a-In-Ga-O (cation ratio In:Ga = 1:5), O atom (neighbours Ga at 1.88 Å (which has 4 O), Ga at 1.92 Å (3 O), Ga at 1.96 Å (5 O); 2.39 Å from the defect) at an O vacancy (charge +1; the missing O was bonded to 1 In and 2 Ga; nearest metals Ga at 1.5 Å, Ga at 2.5 Å, In at 2.6 Å, In at 3.4 Å and Ga at 3.6 Å); LAK on r2SCAN geometries (remark: not checked against measurements; a learned potential made the glass; this form is never the stable one in HSE06); ¹⁷O isotropic hfcc -83.0 MHz; principal value of A(¹⁷O) with the smallest magnitude -72.0 MHz; ¹⁷O hyperfine coupling A_yy (intermediate-magnitude principal value) -73.0 MHz; principal value of A(¹⁷O) with the largest magnitude -103 MHz
the aqueous conversion of [Y(OH)3(H2O)4] (capped octahedral, singlet) to [Y(OH)3(H2O)3] (octahedral, singlet), balanced by liquid water; ωB97M-V/SMD//B3LYP-D4 with no outer waters (remark: not checked against measurements); standard ΔG at 25 °C -18.1 kJ/mol
Al(CH3)2 adsorbed on Al-terminated θ-CuAl2(001) precovered with 2.2 acac per nm², 1.83 nm² cell, acac: acetylacetonate; r2SCAN+rVV10//rev-vdW-DF2 (remark: the same calculation in rev-vdW-DF2 missed its lab check on clean surfaces; the surface itself rearranges; the layer has a lower arrangement that the search missed; the clean surface's cell may differ in width); adsorption energy relative to that on the clean surface (positive = destabilized) -0.02 eV
TiCu4 (Pnma), r2SCAN structure, axes b < a < c; LAK + Boltzmann transport with a constant mean free path (remark: the same calculation in r2SCAN missed its lab check; a component's sign depends on the scattering that is assumed); ordinary R_H (B ∥ a, B → 0, 295 K) -0.847 ×10⁻¹⁰ m³/C; ordinary R_H at 295 K (H ∥ b, low-field limit, negative if electron-like) 0.400 ×10⁻¹⁰ m³/C; ordinary Hall coefficient R_0 in the low-field limit (T = 295 K, H ∥ c, negative for electrons) 0.380 ×10⁻¹⁰ m³/C; ordinary Hall coefficient R_0 in the weak-field limit at 295 K, averaged over directions (negative for electron-like carriers) -0.022 ×10⁻¹⁰ m³/C
Si(100)-(2×1), with one H on each dimer atom, C atom (in CH3In; bonded to 3 H and In) of reacted InMe3 (split into CH3In (on Si) and 2 × CH3 (on Si)), coverage 0.85 per nm²; r2SCAN+rVV10 (remark: other products may be lower); bond length d(C-H) 1.09 Å; bond length d(C-In) 2.16 Å; perpendicular height above the outermost heavy atom of the adsorbate-free substrate 2.3 Å
unsupported MgO(100) film (NaCl structure, Fm-3m, 8 cation layers), 2×2 surface unit cell, area 35 Å², H2O adsorbed on both sides, 2 on each; r2SCAN+rVV10 (remark: not checked against measurements); eff. coordination no., cation layer 1 from the surface, avg. of both faces 5.5; eff. coordination no., cation layer 2 from the surface, avg. of both faces 6.0; eff. coordination no., cation layer 3 from the surface, avg. of both faces 6.0; eff. coordination no., cation layer 4 from the surface, avg. of both faces 6.0
Zr5AlPb3 (No. 193), r2SCAN-relaxed structure; LAK; a-axis ρ₀λ figure of merit in the constant-mean-free-path approximation 38.2 ×10⁻¹⁶ Ω m²; ρ₀λ product along c (constant mean free path approximation) 12.9 ×10⁻¹⁶ Ω m²; resistivity-mean free path product ρλ in the constant-λ approximation (from the orientationally averaged conductivity) 23.1 ×10⁻¹⁶ Ω m²
carbon-doped oxide (SiCOH) with one CH3 per Si (amorphous Si22C22O33H66 model), reaction Si-O + HBr → Si-Br + H-O of one molecule with one Si-O bond, single typical site: bond length 1.63 Å, Si under attack with 3 O and 1 C neighbors, departing O with 2 Si neighbors and a bond angle of 148°; r2SCAN+rVV10 (remark: not checked against measurements; the glass is a bond-switching model); initial-state energy (molecule next to the bond) referenced to the free gas and the bare glass -0.25 eV
regular Si-Si bond with added F near the interface of SiO2 on Si(001), 0.2 Å from interface 2 on the amorphous SiO2 side; HSE (remark: one site in one model; the passivant doesn't stay bonded at the defect); net spin polarization N↑ − N↓ in charge state 0 1 μB; shortest bond length of the F atom, to Si, charge state 0 1.64 Å; atomic charge of F in the intrinsic atomic orbital basis, charge state 0 -0.56 e; maximum Hirshfeld spin moment on a single atom (Si), charge state 0 0.31 μB
the reaction Mo(C6H6)2* + O* → Mo(cyclo[CCHCHCHCHCH])(C6H6)* + OH* on Mo(321); harmonic transition-state theory on optB88-vdW//rev-vdW-DF2 (remark: the same calculation in rev-vdW-DF2 missed its lab check on barriers); log10 k_fwd (s⁻¹ per site, unit coverages) at 200 °C -6.6; log10 k_fwd (s⁻¹ per site, unit coverages) at 300 °C -3.4; log10 k_fwd (s⁻¹ per site, unit coverages) at 400 °C -1.1; 300 °C reverse rate constant per site at unit coverages, log10(k/s⁻¹) -7.0
gas-phase dissociation ZnCl(OAc)⁻ → Zn(OAc)⁻ (rearranged) + Cl; ωB97M-V//ωB97X-D3(BJ) (remark: not checked against measurements); energy of dissociation at 0 K 3.47 eV
Ni-terminated Ni2Si(100) surface (δ phase, cell edges b < a < c) exposed in turn to NiCl2, SiCl4 and H2 during thermal ALD of Ni2Si, doses: 10 Pa for 2 s then 100 Pa for 10 s then 100 Pa for 10 s, with 5 s purges; a mean-field microkinetic model on rev-vdW-DF2 (worse than guessing on published processes) (remark: this model missed its lab check; growth from the precursor alone may be false; by-products leave only because the model's crowding weakens their binding; unlimited, CVD-like growth from an endless supply of gas, off the film's composition, with solid NiCl2 favoured); net Ni atom uptake per ALD cycle at 300 °C 9.9 atoms/nm²; net Si atom uptake per ALD cycle at 300 °C 0.071 atoms/nm²
FeB-type TiB, r²SCAN geometry, b < c < a setting; r2SCAN + Boltzmann transport with a constant mean free path (remark: not checked against measurements); transverse ordinary magnetoresistance Δρ/ρ_0 (three-axis mean, B × mean free path = 100 T·nm) 0.35 %; transverse ordinary magnetoresistance Δρ/ρ_0 (three-axis mean, B × mean free path = 1000 T·nm) 18 %; orbital magnetoresistance with field parallel to current (average of three axes, B times mean free path = 100 T nm) 0.12 %; orbital magnetoresistance with field parallel to current (average of three axes, B times mean free path = 1000 T nm) 5.7 %
a free-standing (011) film of 8 cation layers cut from polar orthorhombic (Pca21) Hf0.5Zr0.5O2, polar axis c, Hf and Zr in alternate planes, with 3 NH3 taken up on each face per 37 Å² cell; r2SCAN on r2SCAN+rVV10 geometries (remark: not checked against measurements; includes the effect of the field from its faces' net charge; rough, as the bare film leaves this phase); ΔE per adsorbed NH3 with respect to the clean film (negative when adsorption is favored) -0.681 eV
amorphous SiO2 surface bearing 4.1 OH groups per nm², reaction O-[C4H12NSi]* + AlMe2(OiPr) → O-AlMe(OiPr)* + [C4H12NSi]Me (AlMe2(OiPr) = isopropoxodimethylaluminium) at a full inhibitor layer of bis(dimethylamino)dimethylsilane (bound by SiMe2(NMe2)2 + H* → SiC4H12N* + C2H7N; 2.1 per nm²), less one molecule per cell,, in-plane cell area 1.45 nm²; ωB97M-V//r2SCAN+rVV10 (remark: not checked against measurements; one patch of a glass that a learned potential made; the reference layer relaxed to a lower form; the slab has a lower form); energy of the transition state with respect to the separated reactants 0.61 eV; E_a from the adsorbed state 2.19 eV; reaction energy with the products still adsorbed, referenced to the separated reactants -1.29 eV; overall energy change of reaction from isolated reactants to isolated products -0.70 eV
Ru(0001)-(2×2)-O surface (0.25 ML, hcp sites), reaction ZnEt2 → ZnEt* + Et* (dissociative adsorption), in-plane supercell area 1.01 nm²; rev-vdW-DF2//r2SCAN+rVV10 (remark: not checked against measurements); energy change on going from the separated reactants to the product -1.85 eV; reaction energy at the most stable site found, from separated reactants to product -1.84 eV
reaction Rh(acac)(CO)2* → Rh(CH3C(O)CC(CH3)O)(CO)2* + H* on Al/Rh-terminated RhAl(110), acac: acetylacetonate; optB88-vdW//rev-vdW-DF2 (remark: the same calculation in rev-vdW-DF2 missed its lab check; further bonds break past the saddle); energy barrier for the surface reaction from the adsorbed initial state 0.29 eV; TS energy vs. gas-phase reactant -2.41 eV
CH2CH(ads) → CH2C(ads) + H(ads) on Si-terminated PtSi(011) (axes b < a < c); harmonic transition-state theory on RPBE//rev-vdW-DF2; lg(k_fwd/s⁻¹) at 200 °C -6.7; lg(k_fwd/s⁻¹) at 300 °C -3.2; lg(k_fwd/s⁻¹) at 400 °C -0.7
gas-phase DEA reaction GaH2I + e⁻ → GaH2⁻ + I; CCSD(T)//ωB97X-D3(BJ) (remark: not checked against measurements); thermodynamic threshold (T = 0 K) 2.06 eV
conversion of aqueous [Hg(NH3)4]²⁺ to [Hg(NH3)5]²⁺ by uptake of one NH3; r2SCAN-D4/SMD//B3LYP-D4 with 12 explicit outer waters (remark: the same calculation in ωB97M-V/SMD missed its lab check; the method's mean absolute error on like measurements is 1.9 log units); log₁₀ K_bind (25 °C) -0.6
the gas-phase dissociative electron attachment e⁻ + N2O → N2 + O⁻, parent molecule: nitrous oxide; r2SCAN-D4//ωB97X-D3(BJ) (remark: not checked against measurements); thermodynamic threshold (T = 0 K) 0.73 eV
reaction SiCl2SiCl3* → SiCl3* + SiCl2* on Si-terminated tetragonal MoSi2(112) precovered with 7.3 N per nm², slab cell with a surface area of 1.24 nm²; harmonic transition-state theory on rev-vdW-DF2 (remark: this method missed its lab check on clean surfaces' barriers; the surface itself rearranges; the layer has a lower arrangement that the search missed; may include a further rebuilding of the surface; a lower path, on which other bonds change too, may exist); lg(k_fwd/s⁻¹) at 200 °C -2.4; lg(k_fwd/s⁻¹) at 300 °C 0.2; lg(k_fwd/s⁻¹) at 400 °C 2.1
Zr-substituted wurtzite AlN (cation-site fraction 18.8%) with compensating cation vacancies (cation-site fraction 6.25%), σ = 0, Al36Zr9N48 SQS (one configuration), lowest path found for P reversal of 48 f.u., no constraint on the path; r2SCAN+rVV10 (remark: not checked against measurements); activation barrier for ferroelectric switching 58.7 meV per formula unit
BaPtIn2 (Cmcm), r2SCAN structure, axes a < c < b; r2SCAN+SOC + Boltzmann transport with a constant mean free path (remark: not checked against measurements); transverse ordinary magnetoresistance Δρ/ρ_0 (three-axis mean, B × mean free path = 100 T·nm) 1.7 %; transverse ordinary magnetoresistance Δρ/ρ_0 (three-axis mean, B × mean free path = 1000 T·nm) 51 %; orbital magnetoresistance with field parallel to current (average of three axes, B times mean free path = 100 T nm) 0.43 %; orbital magnetoresistance with field parallel to current (average of three axes, B times mean free path = 1000 T nm) 10 %